DFT results

transition-state theory on rev-vdW-DF2//r2SCAN+rVV10 (no better than guessing on published processes) run on bare Ru(0001) versus hydroxylated monoclinic ZrO2(-111), with 4.5 bridging OH per nm², initial uptake of bis(ethylcyclopentadienyl)ruthenium after the inhibitor 3-hexyne (100 Pa; a layer with a one-molecule gap in each cell wherever it stays), precursor at 10 Pa (remark: this method missed its lab check on sticking probabilities; first steps on ideal surfaces, not a film's selectivity; this approach missed its lab check on selectivity; uptake on Ru(0001) is rough; uptake on ZrO2 is rough) finished: log10 of the uptake rate on Ru(0001) over that on ZrO2 (150 °C) = 9.7, log10 of the uptake rate on Ru(0001) over that on ZrO2 (250 °C) = 7.9, log10 of the uptake rate on Ru(0001) over that on ZrO2 (350 °C) = 6.7